- tetragonal BaTiO3, uniaxial strain ε = -4.5% along [001]: GW (G₀W₀@LDA) calculated minimum direct energy gap 3.614 eV; vs measured: unstrained BaTiO3 (P4mm): smallest direct gap 3.05 eV (298 K, optical absorption)
- MnFeNiO4 in Imma, at 7.5 gigapascals: GGA-PBE (remark: doubtful: the average over energy may be far from the value at the Fermi level itself, and can even change the other way) spin polarisation of the electronic states near the Fermi level 70.41 %
- SrAl2HfO6 in P4/mmm: MACE-MPA-0 (machine-learned potential) compression modulus 184 GPa
- Sb2AlP3 in P-6m2, same cell size and shape as Sb2GaP3: LDA calculated band gap 0.00 eV
- Hf4SSe6Te in Pm: PET-MAD-S 1.6+D3(BJ) (machine-learned potential) heat of formation -1.52 eV per atom
- TaWMo2Si8 in Cmm2, at 6 GPa: GGA-PBEsol longest center-to-vertex distance in the Si coordination polyhedron 2.629 Å, ΔV/V_0 -2.618 %
- Ga3AlO6 in R3, +3% biaxial strain in the (0001) plane: PET-OMAD-S (machine-learned potential) mean atomic volume 9.8 Å³/atom
- Al3AsSb2 in Imm2, +0.8% biaxial strain in the (001) plane: LDA lowest zone-centre optic mode frequency (negative when imaginary) 64.63 1/cm
- Hf2NP in R-3m: rev-vdW-DF2 calculated band gap 0.00 eV
- InGaZnO4 in R3m, +1% isotropic strain within the (0001) plane: GGA-PBEsol strain energy 1.757 meV/atom, half-trace of the in-plane stress tensor (compression negative) 2.540 GPa
- Ba2InNbO6 in P4/mmm, +0.5% isotropic strain within the (001) plane: GGA-PBE lattice parameter a 4.190 Å, c 8.492 Å, ρ 6.441 g/cm³, average nearest-neighbor distance ⟨d_NN⟩ 2.204 Å, shortest In–neighbor distance in the first coordination shell 2.095 Å, longest center-to-vertex distance in the In coordination polyhedron 2.310 Å
- luzonite-type Ga3AlAs4, at 6 gigapascals: r²SCAN mean atomic volume 21.2 Å³/atom